Calculated properties

a freestanding (011)-oriented Hf0.5Zr0.5O2 thin film 8 cation layers thick, cut from the ferroelectric orthorhombic Pca2_1 phase (polar axis c, Hf and Zr in alternate planes, with 1 × (O replaced by NH) on each face per 37 Å² cell, faces named by its polarization as cut) was studied in r2SCAN+rVV10 (remark: not checked against measurements; the film left that phase as it relaxed, and what it became depends on the search), where its half the slab's total excess 2D stress along the 5.25 Å lattice vector (tensile positive) equals -4.79 N/m, its excess stress per surface transverse to the 5.25 Å cell edge (positive values tensile) equals 9.28 N/m and its absolute off-diagonal in-plane component of the excess stress tensor per face, with one axis along the 5.25 Å cell edge equals 0.16 N/m.